Compound	Symmetry	Method	Remark	Result
HgAgSr$_{2}$	Amm2	r2SCAN	-	Sr 4d partial density of states at the Fermi level per eV per Sr atom 0.73; Ag 4d partial density of states at the Fermi level per eV per Ag atom 0.019; Hg 5d partial density of states at the Fermi level per eV per Hg atom 0.012
CuPdRhMg	F$\bar{4}$3m	r2SCAN	-	d$_{NN}$(Mg–Pd) 2.62 Å; d$_{NN}$(Mg–Rh) 2.62 Å; d$_{NN}$(Rh–Cu) 2.62 Å
GaCa$_{3}$O	Pm$\bar{3}$m	r2SCAN	-	bare plasma frequency ω$_{pl}$ 2.66 eV; r.m.s. Fermi speed 4.53 ×10⁵ m/s; ρ$_{0λ}$ product 34.1 ×10⁻¹⁶ Ω m²
AgCuPt	I4mm	r2SCAN	-	CIE L* 83; CIELAB red-green coordinate a* -4; color parameter b* 6; C* value in CIELAB color space 7
SnCr$_{3}$Cu$_{2}$S$_{8}$	R$\bar{3}$m	r2SCAN	-	electron occupation of the 3d subshell per copper atom 9.6; centre of gravity of the occupied Cu 3d states with respect to the Fermi energy -1.96 eV; electron occupation of the 3d subshell per chromium atom 4.7; centre of gravity of the occupied Cr 3d states with respect to the Fermi energy -2.18 eV; electron occupation of the 5s subshell per tin atom 1.2; centre of gravity of the occupied Sn 5s states with respect to the Fermi energy -8.14 eV
IrPtZn2	P4/mmm	r2SCAN	-	real part of the dielectric function at 633 nm -5.5; Im(ε) at 633 nm 19
CoCrBaP$_{2}$	I$\bar{4}$m2	r2SCAN	-	V$_{zz}$(Ba) -9.61 ×10²¹ V/m²; η of the EFG at Ba 0.00; magnitude of the Ba quadrupole coupling constant 54.8 MHz; frequency of the uppermost Ba NQR line 27.4 MHz; V$_{zz}$(Cr) 2.91 ×10²¹ V/m²; η of the EFG at Cr 0.00
BiPbAu$_{2}$	Amm2	r2SCAN	-	width of the hyperbolic frequency range 0.00 eV; ⟨ε$_{2}$^inter⟩ (800–2500 nm) 45
Sn$_{3}$Ag$_{2}$Ca$_{2}$	Cmcm	r2SCAN	-	intensity reflection coefficient at 450 nm 51 %; intensity reflection coefficient at 550 nm 50 %; intensity reflection coefficient at 633 nm 47 %; intensity reflection coefficient at 650 nm 46 %
PbXe$_{3}$F$_{18}$P$_{2}$	C2/m	r²SCAN+rVV10	-	d$_{NN}$(P–F) 1.59 Å; d$_{NN}$(Xe–F) 2.00 Å; d$_{NN}$(Pb–F) 2.45 Å
Ca3Au2Ge4	C2/m	r2SCAN	-	electron occupation of the 5d subshell per gold atom 9.7; centre of gravity of the occupied Au 5d states with respect to the Fermi energy -5.23 eV; electron occupation of the 4s subshell per germanium atom 1.5; centre of gravity of the occupied Ge 4s states with respect to the Fermi energy -8.78 eV; electron occupation of the 4p subshell per germanium atom 3.4; centre of gravity of the occupied Ge 4p states with respect to the Fermi energy -2.91 eV
inverse spinel FeNi$_{2}$S$_{4}$	Imma	r2SCAN	-	bulk resistivity times mean free path along the axis where the product is largest 28.6 ×10⁻¹⁶ Ω m²; transport spin polarisation 20 %
Au$_{2}$AgPtLa$_{4}$	R$\bar{3}$m	r2SCAN	-	width of the hyperbolic frequency range 0.00 eV; ⟨ε$_{2}$^inter⟩ (800–2500 nm) 26
BiAgCeS$_{4}$	Imma	r²SCAN+rVV10	-	K$_{0}$ 60 GPa
Ni$_{3}$SiB	C2/m	r2SCAN	metallic, and in good metals electrons carry most of the heat	Pugh's ductility index (B/G) 2.93; longitudinal acoustic velocity 6.53 km/s; sound velocity v$_{T}$ (shear mode) 3.16 km/s; mean sound velocity v$_{m}$ 3.55 km/s; Debye temperature 494 K; glass limit of κ$_{lat}$ 1.6 W/(m·K)
AcTlSe$_{2}$	R$\bar{3}$m	HSE06	-	calculated minimum direct band gap 2.41 eV; calculated E$_{g}$ (with SOC) 2.24 eV; calculated smallest same-k valence-to-conduction gap with SOC 2.24 eV
Mo$_{2}$PrCsO$_{8}$	Pccm	r²SCAN shifted to the HSE06 gap	-	long-wavelength limit of the optical refractive index n$_{∞}$ 1.94; high-frequency dielectric constant 3.76; n(589 nm) 1.98; static electronic birefringence 0.032; birefringence value (Δn) at λ = 589 nm 0.034; Abbe coefficient 31
Rh$_{2}$PrB$_{2}$C	I4/mmm	r2SCAN	-	bare plasma frequency ω$_{pl}$ 4.61 eV; r.m.s. Fermi speed 5.75 ×10⁵ m/s; ρ$_{0λ}$ product 14.2 ×10⁻¹⁶ Ω m²; lowest plasma frequency ω$_{p}$ 4.26 eV; largest principal plasma frequency 4.77 eV; figure of merit ρλ along the optimal transport axis 13.4 ×10⁻¹⁶ Ω m²
Ni$_{2}$Ra$_{2}$KF$_{9}$	R3m	HSE06	-	calculated band-gap energy 6.32 eV
AlCs$_{3}$S$_{3}$	P2$_{1}$/c	r²SCAN+rVV10	-	volume per atom 33.3 Å³ per atom
CsAsP2O8	P-3	r2SCAN	-	VB1–VB2 splitting 0.00 eV
Np$_{2}$CrK$_{2}$S$_{6}$	C2/m	r²SCAN+rVV10	-	d$_{NN}$(Cr–S) 2.47 Å; d$_{NN}$(Np–S) 2.74 Å; d$_{NN}$(K–S) 3.15 Å
ThK$_{2}$Cl$_{8}$	C2/m	r²SCAN+SOC	-	energy separation of the spin-split valence bands 0.00 meV; valence-band linear Rashba/Dresselhaus spin-splitting coefficient 0.00 eV Å; SOC-induced conduction-band spin splitting 0.00 meV; conduction band spin splitting parameter α$_{c}$ 0.00 eV Å
GaAgGeS$_{4}$	I$\bar{4}$	r²SCAN shifted to the HSE06 gap	-	photon energy at which the direct absorption coefficient reaches 1 μm⁻¹ 3.29 eV; calculated absorption edge offset above E$_{g}$ 0.21 eV; photon energy at which the direct absorption coefficient reaches 10 μm⁻¹ 3.56 eV; linear absorption coefficient (direct transitions, 589 nm) 0.00 per μm; photovoltaic efficiency limit of a 0.5 μm film from direct optical transitions 2.2 %
Ca2ZnAsP	P21/m	HSE06	-	calculated band-gap energy 1.14 eV
Ni$_{14}$FeAs	P4/mmm	r2SCAN	-	density of states at the Fermi level 1.19 per eV per atom
CsMg2In2Cl7	R32	r²SCAN+rVV10 shifted to the HSE06 gap	-	long-wavelength limit of the optical refractive index n$_{∞}$ 1.70; high-frequency dielectric constant 2.89; n(589 nm) 1.75; static electronic birefringence 0.002; birefringence value (Δn) at λ = 589 nm 0.006; Abbe coefficient 19
PtFe$_{2}$Ba$_{3}$O$_{9}$	P6$_{3}$mc	r²SCAN+U	-	hole effective mass in the ab plane 5.4 m_e; hole mass parallel to the c-axis 14 m_e
Co2Pd	I4/mmm	r2SCAN	-	real part of the dielectric function at 633 nm -21; Im(ε) at 633 nm 25
Zn$_{3}$PtPd	Cmcm	r2SCAN	-	real part of the dielectric function at 633 nm -9.2; Im(ε) at 633 nm 13
AlPt$_{6}$Y	P4/mmm	r2SCAN	-	bare plasma frequency ω$_{pl}$ 4.24 eV; r.m.s. Fermi speed 3.98 ×10⁵ m/s; ρ$_{0λ}$ product 12.5 ×10⁻¹⁶ Ω m²; lowest plasma frequency ω$_{p}$ 3.96 eV; largest principal plasma frequency 4.38 eV; figure of merit ρλ along the optimal transport axis 11.8 ×10⁻¹⁶ Ω m²
Fe$_{8}$MnTa$_{3}$	R3m	r2SCAN	-	bare plasma frequency ω$_{pl}$ 3.12 eV; r.m.s. Fermi speed 3.00 ×10⁵ m/s; ρ$_{0λ}$ product 15.9 ×10⁻¹⁶ Ω m²; lowest plasma frequency ω$_{p}$ 2.85 eV; largest principal plasma frequency 3.25 eV; figure of merit ρλ along the optimal transport axis 14.6 ×10⁻¹⁶ Ω m²